Simulation summary

DFT (PBEsol) gives NaBeSb (P4/nmm) (on the lattice of NaBeAs) (remark: doubtful: two programs disagree under PBEsol) an effective mass of electrons of 0.45 mₑ.

hybrid DFT (HSE06) predicts that Ge6SSe3Te2 (P3m1) (+3% biaxial strain in the (0001) plane) has an effective mass of electrons of 0.27 mₑ.

DFT (LDA) gives MgZnPbCrO6 (R3) (remark: doubtful) an effective mass of electrons of 2.02 mₑ.

PBEsol+U predicts that the cesium manganese bromide CsMnBr3 (No. 194) (-2% isotropic strain within the (0001) plane) (remark: not the ground state) has an effective mass of electrons of 1.32 mₑ.

DFT (PBEsol) predicts that Ag2Bi2ZrO4Se2 (I4/mmm) (+0.75% biaxial strain in the (001) plane) has an effective mass of electrons of 0.22 mₑ.

DFT (LDA) gives the zinc beryllium sulfide ZnBe2S3 (No. 9) an effective mass of electrons of 0.34 mₑ.

DFT (r2SCAN) gives the scandium indium gallium nitride Sc2In2GaN5 (No. 160) an effective mass of electrons of 0.41 mₑ.

optB86b-vdW gives C18H16O4S2 (No. 14) (at 2 GPa) an effective mass of electrons of 7.41 mₑ.